NaCl-type caesium fluoride (ε_biax = +2% in the (001) plane) was studied in DFT-r2SCAN, where its lowest optical phonon at the zone centre (negative if imaginary) equals 104.0 cm⁻¹. As measured, unstrained GaSe (phase not stated) has a density of 5.03 g/cm³ (298 K). gallium monoselenide (space group P6_3/mmc, hexagonal) (ε_biax = +1% in the (11-20) plane) was studied in DFT-PBE, where its lattice constant a equals 3.859 Å, its lattice constant c equals 6.835 Å, its density equals 5.650 g/cm³, its mean distance to the nearest neighbour equals 2.797 Å, its shortest distance from Ga to its first shell of neighbours equals 2.797 Å and its longest distance from Ga to its first shell of neighbours equals 2.807 Å. Within DFT-PBEsol, a nanosheet of Mo2Se2STe (remark: doubtful) is found to have an ionization potential of 5.00 eV. SrFe2PbO6 (space group P4/mmm) (at 8 GPa) was studied in MACE-MPA-0 (machine-learned potential), where its volume equals 11.7 Å³ per atom. Cd5HgTe6 (space group P3m1, trigonal) was studied in PBE0@PBE, where its theoretical band gap equals 1.51 eV. Within HSE06@PBE, ordered InSe0.5S0.5 (space group R3m, rhombohedral) (uniaxial strain ∥ [0001]: -1.5%) is found to have a theoretical smallest direct gap of 0.986 eV. wurtzite AlAs (space group P63mc) (-3% biaxial strain in the (10-10) plane) was studied in SevenNet-l3i5+D3(BJ) (machine-learned potential), where its lowest optical phonon at the zone centre (negative if imaginary) equals 65.25 cm⁻¹. zinc germanium dinitride (space group R-3m, rhombohedral) was studied in DFT-PBEsol, where its lowest optical phonon at the zone centre (negative if imaginary) equals 93.24 cm⁻¹.